SiH₂I₂(a) → SiHI₂(a) + H(a) on Si-terminated t-MoSi₂(112) predosed to a coverage of 8.1 Cl atoms/nm², in-plane cell area 1.24 nm² by optB88-vdW//rev-vdW-DF2 (remark: the same calculation in rev-vdW-DF2 missed its lab check on clean surfaces' barriers; the layer has a lower arrangement that the search missed; the surface itself rearranges; the layer rearranges into a higher form than its reference, and a lower one may exist; may include a further rebuilding of the surface) -> transition-state energy referenced to the vapour-phase reactant 1.76 eV
reaction Ru(EtCp)(dmpd)* → Ru(EtCp)* + dmpd* on Ru(10-15) precovered with 1.2 dmpd per nm², 1.69 nm² cell, dmpd: 2,4-dimethylpentadienyl by RPBE//rev-vdW-DF2 -> transition-state energy referenced to the vapour-phase reactant 2.09 eV
SiF₂I₂(a) → SiFI₂(a) + F(a) on Ti₅Si₃(0001)-Si/Ti by RPBE//rev-vdW-DF2 (remark: the program warned about an electronic state; the barrier may be too low, as DFT didn't follow the whole path; it probably has a faster way to split) -> transition-state energy referenced to the vapour-phase reactant -1.11 eV
reaction IrCp(CO)2* → IrCp(CO)* + CO* on Ir(211) precovered with 7.7 CO per nm², in-plane cell area 1.82 nm² by rev-vdW-DF2 (remark: this method missed its lab check on clean surfaces' barriers) -> transition-state energy referenced to the vapour-phase reactant -2.85 eV, change in transition-state energy from the clean surface, with both energies relative to the gas 1.98 eV
reaction MoHCp(CO)3* → MoHCp(CO)2* + CO* on Mo(110) precovered with 11.4 O per nm², in-plane cell area 1.75 nm² by rev-vdW-DF2 (remark: this method missed its lab check on clean surfaces' barriers; the layer has a lower arrangement that the search missed) -> transition-state energy referenced to the vapour-phase reactant -2.43 eV, change in transition-state energy from the clean surface, with both energies relative to the gas 3.02 eV
reaction Cu(P(CH3)3)(Cp)* → Cu(cyclo[CCHCHCHCH])(P(CH3)3)* + H* on Al-terminated θ-CuAl2(001) precovered with 3.3 (Cp) per nm², in-plane cell area 1.83 nm² by optB88-vdW//rev-vdW-DF2 (remark: the same calculation in rev-vdW-DF2 missed its lab check on clean surfaces' barriers; the surface itself rearranges; the layer rearranges into a higher form than its reference, and a lower one may exist; the search may have missed a lower arrangement of the layer; any barrier to entering the layer is left out) -> transition-state energy referenced to the vapour-phase reactant -0.05 eV
reaction Rh(C2H4)2(acac)* → Rh(CH3C(O)CHC(CH2)O)(C2H4)2* + H* on Rh(111) precovered with 7.6 CO per nm², 1.57 nm² cell, acac: acetylacetonate by rev-vdW-DF2 (remark: this method missed its lab check on clean surfaces' barriers; any barrier to entering the layer is left out) -> transition-state energy referenced to the vapour-phase reactant -1.21 eV
reaction Si2H6* → 2 SiH3* on Si-terminated C54-TiSi2(111) precovered with 5.9 I per nm², in-plane cell area 1.36 nm² by RPBE//rev-vdW-DF2 (remark: the layer has a lower arrangement that the search missed; the saddle has no imaginary mode on a rigid slab; the surface itself rearranges; the layer rearranges into a higher form than its reference, and a lower one may exist) -> transition-state energy referenced to the vapour-phase reactant 2.36 eV
the reaction Si2Cl6* → SiCl2SiCl3* + Cl* on Co/Si-terminated CoSi(100) precovered with 20.5 Co per nm², 1.17 nm² cell by optB88-vdW//rev-vdW-DF2 (remark: the same calculation in rev-vdW-DF2 missed its lab check on clean surfaces' barriers; further bonds break past the saddle) -> transition-state energy referenced to the vapour-phase reactant -0.85 eV
Al(N(CH₃)₂)3* → Al(N(CH₃)₂)2* + N(CH₃)₂* step on RuAl(100), Al-terminated, with a preadsorbed Cl layer of 5.0 atoms nm⁻², in-plane cell area 1.61 nm² by r²SCAN+rVV10//rev-vdW-DF2 (remark: the same calculation in rev-vdW-DF2 missed its lab check on clean surfaces' barriers; the layer rearranges into a higher form than its reference, and a lower one may exist; any barrier to entering the layer is left out) -> transition-state energy referenced to the vapour-phase reactant -2.15 eV
SiH₃Cl* → SiH₃* + Cl* on Ru/Si-terminated RuSi(110) (CsCl-type) with 14.4 Si per nm² already adsorbed, in-plane cell area 0.97 nm² by RPBE//rev-vdW-DF2 -> transition-state energy referenced to the vapour-phase reactant 1.21 eV
Ti(CH₃)Cl₃* → Ti(CH₂)Cl₃* + H* on Cl-precovered, Al-terminated Al₃Ti(110) (10.0 Cl/nm²), in-plane cell area 1.4 nm² by r²SCAN+rVV10//rev-vdW-DF2 (remark: the same calculation in rev-vdW-DF2 missed its lab check on clean surfaces' barriers; the layer has a lower arrangement that the search missed; the surface itself rearranges; the layer rearranges into a higher form than its reference, and a lower one may exist; may include a further rebuilding of the surface; a lower path may have been missed) -> transition-state energy referenced to the vapour-phase reactant 1.91 eV
reaction Al(N(CH3)2)2(Cp)* → Al(N(CH3)2)(Cp)* + N(CH3)2* on Al/Cu-terminated η2-CuAl(001) (axes b < c < a) by r²SCAN+rVV10//rev-vdW-DF2 (remark: the same calculation in rev-vdW-DF2 missed its lab check) -> transition-state energy referenced to the vapour-phase reactant -2.60 eV
Si₂H₆* → 2 SiH₃* on Si-terminated tetragonal WSi₂(112) with 18.5 W/nm² preadsorbed, in-plane cell area 1.24 nm² by optB88-vdW//rev-vdW-DF2 (remark: the same calculation in rev-vdW-DF2 missed its lab check on clean surfaces' barriers; the layer is metastable; only an estimate, as no saddle converged; a reactant or product has no intact minimum) -> transition-state energy referenced to the vapour-phase reactant -3.87 eV, change in transition-state energy from the clean surface, with both energies relative to the gas -4.06 eV
elementary step SiH₃Cl* → SiH₃* + Cl* on the F-precovered (10.1 per nm²) Si-terminated RhSi(011) surface of MnP type, axes b < a < c, in-plane cell area 1.58 nm² by RPBE//rev-vdW-DF2 (remark: the layer has a lower arrangement that the search missed; the barrier may be too high, as the path starts above the reactants' lowest state; the surface itself rearranges; counts from the reactant's rearranged layer; the top may be too high, as its layer is in a higher form than the reactant's; may include a further rebuilding of the surface; a lower path, on which other bonds change too, may exist; DFT didn't follow the whole path) -> transition-state energy referenced to the vapour-phase reactant 4.13 eV
reaction Ni(CH2CHCH2)(Cp)* → Ni(CH2CHCH)(Cp)* + H* on Ni-terminated δ-Ni2Si(100) (axes b < a < c) precovered with 7.6 H per nm², in-plane cell area 1.05 nm² by rev-vdW-DF2 (remark: this method missed its lab check on clean surfaces' barriers; the barrier may be too high, as the path starts above the reactants' lowest state; the layer rearranges into a higher form than its reference, and a lower one may exist) -> transition-state energy referenced to the vapour-phase reactant -0.91 eV
reaction Ti(CH3)Cl3* → Ti(CH2)Cl3* + H* on Al-terminated γ-TiAl(110) precovered with 8.8 Cl per nm², in-plane cell area 1.37 nm² by optB88-vdW//rev-vdW-DF2 (remark: the same calculation in rev-vdW-DF2 missed its lab check on clean surfaces' barriers; the layer has a lower arrangement that the search missed; the surface itself rearranges; counts from the reactant's rearranged layer; the search may have missed a lower arrangement of the layer; may include a further rebuilding of the surface; the layer is metastable) -> transition-state energy referenced to the vapour-phase reactant 0.79 eV
elementary step Al(C₂H₅)₃* ⟶ Al(C₂H₅)₂* + C₂H₅* on Al₃Ta(110) (Al termination) precovered with 7.2 CH₃/nm², in-plane cell area 1.4 nm² by rev-vdW-DF2 (remark: this method missed its lab check on clean surfaces' barriers; the layer has a lower arrangement that the search missed; only an estimate, as no saddle converged) -> transition-state energy referenced to the vapour-phase reactant 1.04 eV
the reaction Si2H6* → SiH3SiH2* + H* on Si-terminated NbSi2(10-12) precovered with 6.5 Br per nm², 1.53 nm² cell by optB88-vdW//rev-vdW-DF2 (remark: the same calculation in rev-vdW-DF2 missed its lab check on clean surfaces' barriers; the saddle has no imaginary mode on a rigid slab; the surface itself rearranges; any barrier to entering the layer is left out; DFT didn't follow the whole path) -> transition-state energy referenced to the vapour-phase reactant 0.36 eV
reaction Co(tmeda)Cl2* → Co(CH3N(CH2)CH2CH2N(CH3)CH3)Cl2* + H* on Si-terminated CoSi2(111) precovered with 6.1 Co per nm², 1.49 nm² cell, tmeda: tetramethylethylenediamine by optB88-vdW//rev-vdW-DF2 (remark: the same calculation in rev-vdW-DF2 missed its lab check on clean surfaces' barriers; the barrier may be too high, as the path starts above the reactants' lowest state) -> transition-state energy referenced to the vapour-phase reactant -1.63 eV
MoF₅* → MoF₄* + F* on Mo-precovered, Si-terminated Mo₃Si(110) (17.7 Mo/nm²), in-plane cell area 1.35 nm² by r²SCAN+rVV10//rev-vdW-DF2 (remark: the same calculation in rev-vdW-DF2 missed its lab check on clean surfaces' barriers; further bonds break past the saddle) -> transition-state energy referenced to the vapour-phase reactant -6.41 eV
elementary step CO₂* → CO* + O* on CoAl(110) (Al/Co termination) precovered with 6.6 CO nm⁻², in-plane cell area 0.91 nm² by rev-vdW-DF2 (remark: this method missed its lab check on clean surfaces' barriers; the layer rearranges into a higher form than its reference, and a lower one may exist; any barrier to entering the layer is left out) -> transition-state energy referenced to the vapour-phase reactant -0.34 eV